Formula	Space group	System	Method	Remark	Result
cubic Y2O3	Ia-3	-	DFT (r2SCAN)	-	upper edge of the phonon spectrum (160-site supercell, LO-TO splitting neglected) 619 cm⁻¹
diffusion of the Ti self-interstitial along the (113) twin boundary in C54 TiSi2	-	a < b < c	DFT-PBEsol	not checked against measurements; a path might leave an antisite behind; may depend on the cell's width	migration barrier along [1-10] 1.72 eV; migration energy barrier for the in-plane direction perpendicular to [1-10] 2.41 eV; minimum migration barrier over directions, relative to the bulk value 0.64 eV; migration barrier in the easiest direction minus the bulk's, plus the segregation energy -2.33 eV
Ga2O3 in the amorphous phase	-	O atom (neighbours Ga at 1.86 Å (which has 4 O), Ga at 1.89 Å (3 O), Ga at 1.90 Å (5 O); 2.91 Å from the defect) at an O vacancy holding one H (charge 0; as H on metal; the missing O was bonded to 3 Ga; nearest metals Ga at 1.7 Å, Ga at 1.8 Å, Ga at 1.9 Å, Ga at 3.3 Å and Ga at 3.3 Å)	LAK on r²SCAN geometries	a learned potential made the glass; this form is never the stable one in HSE06	s-orbital spin population in the atom's PAW sphere 0.006 electrons; p contribution to the atom's net spin in its projector augmented-wave (PAW) sphere 0.045 electrons
a-Si3N4 surface terminated by NH2 (4.3 nm⁻²) and NH (4.3 nm⁻²), with Mo(cht)(CO)2 chemisorbed through loss of CO from Mo(cht)(CO)3	-	H2 adsorbed, at a gas pressure of 10 Pa, in a 1.16 nm² simulation cell	transition-state theory on HSE06-D3(BJ)//r²SCAN+rVV10	not checked against measurements; one patch of a glass that a learned potential made; the slab has a lower form	log10 of the equilibrium fractional coverage by the intact molecule at 250 °C, ignoring reactions -7.9
AlN(0001) with a mixed 3:1 NH2:NH3 termination, one group on every top Al atom	-	butanethiol adsorbed, slab cell with a surface area of 1.00 nm²	ωB97M-V//r²SCAN+rVV10	not checked against measurements; the polar slab has an unscreened field	adsorption energy for molecular (undissociated) adsorption, negative if favourable -0.57 eV
activated complex through which WF6 and Al(CH3)2Cl exchange ligands in the gas phase to form WClF5 and Al(CH3)2F	-	singlet PES, step 2/2	ωB97X-V	-	absolute value of the imaginary frequency 104 cm⁻¹; overall charge on the first reactant's atoms by Hirshfeld (stockholder) partitioning -0.12 e
monoclinic zirconium dioxide	-	F_O, charge-state-specific ground-state geometry	hybrid DFT (HSE06)	not checked against measurements	lowest diagonal component of the elastic dipole tensor in its principal axes, for charge state +1 and a Fermi level at the valence band edge (positive if it swells the crystal) -2.7 eV; middle of the three eigenvalues of the elastic dipole P, charge state q = +1, Fermi level pinned at the VBM, P > 0 for expansion 2.5 eV; maximum eigenvalue of the elastic dipole tensor P_ij for q = +1 and E_F = E_VBM (positive = expansive) 2.8 eV
single N-for-O substitution in an amorphous oxide with cation composition In:Ga:Zn = 4:2:3	-	where the host O had bonds of 1.80 Å to Ga, 1.89 Å to Zn and 2.14 Å to In	hybrid DFT (HSE06)	a learned potential made the glass; not checked against measurements, and a related check on crystals missed; one site in one model	O vacancy filling energy relative to ½N2 (q = 0 empty, q = -1 filled, E_F at the CBM, negative if exothermic) 0.37 eV; O vacancy filling energy relative to ½N2 (q = +2 empty, q = -1 filled, E_F at the CBM, negative if exothermic) 0.25 eV
zinc selenide (ZnSe)	-	Ni_Zn, spin magnetic moments of 2 and 1 μB in charge states 0 and -1, respectively	hybrid DFT (HSE06)	-	ΔQ in the one-dimensional configuration coordinate diagram (0/-1) 2.33 amu^½ Å; peak atomic displacement for the 0/-1 charge-state pair 0.10 Å
4H-silicon carbide	-	Ti_C, 4H polytype, hexagonal C site, charge state +2, Ti relaxed off-center, resembling a vacancy-interstitial pair, free-carrier scattering neglected, defect concentration 1×10²⁰ cm⁻³	PBEsol (partly with r²SCAN force constants) + T-matrix and Boltzmann transport	the same calculation in r2SCAN missed its lab check on dopants that give free carriers; the defect's scattering is probably a little low; from a small supercell, whose images affect the defect strongly	average defect scattering rate of 2 THz phonons from the force-constant difference alone 0.55 ns⁻¹; average defect scattering rate of 3 THz phonons from the force-constant difference alone 3.7 ns⁻¹; average defect scattering rate of 4 THz phonons from the force-constant difference alone 21 ns⁻¹; average defect scattering rate of 6 THz phonons from the force-constant difference alone 130 ns⁻¹; average defect scattering rate of 8 THz phonons from the force-constant difference alone 190 ns⁻¹; average defect scattering rate of 12 THz phonons from the force-constant difference alone 210 ns⁻¹
palladium silicide (Pd2Si)	P-62m	off-stoichiometric, +0.2 at.% Pd	PBEsol + transition-state theory with r²SCAN vibrations	the same calculation in r2SCAN missed its lab check on diffusion in compounds; the vibrations may not be converged with the k-points; may not be converged with the cell's size; the crystal distorts easily, so it may depend on the cell; may be far off, as the crystal is nearly unstable; a lower path may exist	log10 D_Pd (cm²/s) at 100 °C, ∥ c, net transport, not tracer -14.5; log10 D_Pd (cm²/s) at 300 °C, ∥ c, net transport, not tracer -11.1; log10 D_Pd (cm²/s) at 400 °C, ∥ c, net transport, not tracer -10.2
zinc-blende CdS	F-43m	Cr on Cd's site	hybrid DFT (HSE06)	this method missed its lab check on levels	full width at half maximum of the emission band at 300 K for electron capture at charge +1 0.41 eV
InGaZnO4 (amorphous, low density, 5.53 g/cm³)	-	Ga atom (neighbours O at 1.80, 1.81 and 1.85 Å; nearest metal In at 3.01 Å; 1.34 Å from the defect) at an O vacancy (charge +1; the missing O was bonded to 2 In and 1 Ga; nearest metals Ga at 1.3 Å, In at 1.9 Å, In at 2.7 Å, Ga at 3.3 Å and Zn at 3.6 Å)	LAK on r²SCAN geometries	a learned potential made the glass; this form is never the stable one in HSE06	s-orbital spin population in the atom's PAW sphere 0.046 electrons; p contribution to the atom's net spin in its projector augmented-wave (PAW) sphere 0.074 electrons; on-site d spin population (PAW sphere) 0.014 electrons
amorphous InGaZnO_x (In/Ga/Zn molar ratio 1/1/2)	-	O atom (neighbours Zn at 1.99 Å (which has 4 O), In at 2.09 Å (6 O), In at 2.10 Å (6 O), Zn at 2.11 Å (3 O); 2.53 Å from the defect) at interstitial H (charge -1; as H on metal; nearest metals Zn at 1.6 Å, Zn at 1.9 Å, Zn at 2.6 Å, Ga at 2.8 Å and Zn at 3.2 Å)	HSE06 on r²SCAN geometries	such values missed their lab check; a learned potential made the glass; usually not the lowest form at this charge	oxygen-17 quadrupolar coupling C_Q 1.95 MHz; quadrupole asymmetry parameter η 0.27
ordered Ga0.125Al0.875N	Cm	C_i, ordered alloy, chemical potentials referenced to the elemental phases	hybrid DFT (HSE06)	a lower state may be missing; not checked against measurements	energy of formation for net charge -1 with the electron chemical potential at the VBM 10.22 eV; energy of formation for net charge -2 with the electron chemical potential at the VBM 14.62 eV
non-crystalline SiO2 with 4.1 surface OH groups per square nanometer	-	reaction O-H* + Ru(C6H6)(chd) → O-Ru(C6H6)(chd·H)* (Ru(C6H6)(chd) = (benzene)(1,3-cyclohexadiene)ruthenium) at a full inhibitor layer of (dimethylamino)trimethylsilane (bound by SiMe3(NMe2) + H* → SiC3H9* + C2H7N; 2.8 per nm²), less one molecule per cell,, slab cell with a surface area of 1.45 nm²	r²SCAN+rVV10	an unconfirmed saddle; one patch of a glass that a learned potential made; the slab has a lower form	reacting H-C distance at the transition state 1.12 Å; reacting Ru-O distance at the transition state 2.95 Å; reacting O-H distance at the transition state 2.47 Å; reacting Ru-C distance at the transition state 2.60 Å
borophosphosilicate glass with three B and two P to 14 Si (modelled as Si28B6P4O75)	-	reaction P=O + NH3 → P(NH2)-OH of one molecule with one P=O bond, at one 1.45 Å bond picked as typical, with the attacked P bonded to O at 1.45, O at 1.56, O at 1.56 and O at 1.58 Å, and the double bond's O to 1 P	r²SCAN on r²SCAN+rVV10 geometries	the same calculation in r2SCAN+rVV10 missed its lab check on reaction energies; the glass is a bond-switching model	ΔE_r with respect to the isolated gas molecule and the empty glass host (exothermic if < 0) 0.95 eV
amorphous Al2O3 film on amorphous InGaZnO4	-	Ga atom (bonded to 1 N at 1.89 Å and 4 O at 1.91 to 2.15 Å; bonded to the added N; 1.0 Å into the amorphous InGaZnO4 from the interface) at an O vacancy with added N (charge -1; 0.1 Å into the amorphous InGaZnO4 from the interface) in a stack	HSE06 ΔSCF	atoms' shifts narrowly missed their lab check; one small model of the interface; includes a wider rearrangement of the stack	ΔE_B(Ga 2p) relative to the same atom in the defect-free system -0.62 eV
Nb	Im-3m	interstitial S	RPBE	not checked against measurements	relative formation energy of S (most stable site = 0) 0.00 eV
amorphous HfO2 with 6.7 OH per nm²	-	surface Hf atom (bonded to 6 O, and to O of the adsorbate; 3.2 Å below the adsorbate-free surface's top heavy atom) beside intact adsorbed AlMe2(OiPr), coverage 0.84 per nm²	r²SCAN ΔSCF on r²SCAN+rVV10 geometries	its lab check passed, but had no case like this; one small patch, and a learned potential made the glass; less sure for a transition metal in a compound	Hf 4f7/2 relative binding energy (substrate line set to zero) 0.33 eV; initial-state contribution to the substrate-referenced hafnium 4f7/2 binding-energy shift 0.27 eV; final-state component of the Hf 4f7/2 CLS (referenced to the substrate line) 0.06 eV
gas-phase dissociative electron attachment e⁻ + ZnMe(SiMe3) → Zn(SiMe3) + CH3⁻	-	-	r²SCAN-D4//ωB97X-D3(BJ)	not checked against measurements	0 K thermochemical threshold energy 2.89 eV
second transition state (TS2) in the mechanism by which HF cleaves the Ge–O bond of Ge(OH)F2-OGe(OH)3 (a cluster representing GeO2) in water	-	3 further explicit waters, etchant at 1 mol/L, associative path; at this point: Ge-O forms	B3LYP-D4/C-PCM	-	Ge-O bond distance (bond to the leaving group) 1.802 Å; absolute value of the imaginary frequency 62 cm⁻¹; interatomic distance r(Ge-O) for the developing bond 3.107 Å; entering group–reaction centre–leaving group angle 72 deg
ThCr2Si2-type LaPd2As2	-	r2SCAN-optimized geometry	HSE06 + Boltzmann transport with a constant relaxation time	the same calculation in r2SCAN missed its lab check on Hall coefficients for a constant mean free path	295 K ordinary Hall coeff. (low field, B along a, − for electrons, + for holes) 1.85 ×10⁻¹⁰ m³/C; ordinary weak-field Hall coefficient at 295 K with the field along the c axis (negative for electron-like carriers) 0.972 ×10⁻¹⁰ m³/C; ordinary R_H at 295 K (low-field limit, directional average, negative if electron-like) 1.56 ×10⁻¹⁰ m³/C
bilayer of H-MoSTe (S-Mo-Te from the bottom) on MoSe2 in AbA BcB stacking	-	sites labeled bottom to top, uppercase for anions and lowercase for cations, strained to the same lattice parameter	HSE06 on r²SCAN+rVV10 geometries	not checked against measurements	calculated energy band gap 0.88 eV